DFT results

1. Ag monomer on W(211): transition-state theory on PBEsol (remark: the same calculation in r2SCAN+rVV10 missed its lab check on barriers; the search for paths was incomplete; a saddle lies slightly off the traced path) jump rate per path in the next-easiest direction after the easiest at 25 °C 0.35 s⁻¹, jump rate per path in the next-easiest direction after the easiest at 100 °C 120 s⁻¹, jump rate per path in the next-easiest direction after the easiest at 250 °C 88000 s⁻¹, jump rate per path in the next-easiest direction after the easiest at 400 °C 3.5e+06 s⁻¹